Computed values

We ran r2SCAN+rVV10 on the etch step *Ga + *NH2 + HF(g) + H2O(g) → *Ga-F + H2O(g) + NH3(g) (HF turning NH2 into NH3, with H2O as the proton's relay) on GaN(10-10), with one NH2 on each top Ga and one H on each top N (0.99 nm² cell) and found that its length of the new Ga-F bond in the product is 1.82 Å.